Task: estimate the PBEsol result for a MnMoN(110) slab [#31].
Answer: surface energy 2.0 J/m2

Task: estimate the r2SCAN result for a BaBiAs2(201) slab [#12].
Answer: surface energy 0.4 J/m2

Q: What does r2SCAN give for TiMnH [P4/nmm]?
A: The shear modulus is 68 GPa and the Young's modulus is 166 GPa.

Q: What does r2SCAN+rVV10 give for Al3Si4Sb3 [Imm2]?
A: The volume is 25 Å³/atom.

Task: estimate the r2SCAN+rVV10 result for BiVSiO6 [#7].
Answer: calculated least direct gap 2.47 eV

Q: What does r2SCAN give for MnCo3Ni3B3 [#186]?
A: The magnetic moment is 0.8 μB/atom.

Task: estimate the r2SCAN result for La3Nb2Ge2 [#63].
Answer: volume 27 Å³/atom

Task: estimate the HSE06 result for Ag4CdFe2SnO8 [#12].
Answer: calculated band gap 1.9 eV

Task: estimate the r2SCAN result for LaPd2VO6 [#2].
Answer: volume 14 Å³/atom

Task: estimate the r2SCAN result for a CePtAl(130) slab [#44].
Answer: surface energy 1.2 J/m2

Q: What does r2SCAN give for Ba2Co5P4 [C2/m]?
A: The density is 6.29 g/cm³, the energy above competing phases is 60 meV/atom, the cohesive energy is 4.47 eV/atom and the states at Fermi level is 0.46 per eV per atom.

Q: What does r2SCAN+rVV10 give for HoMnPS [#12]?
A: The volume is 21 Å³/atom.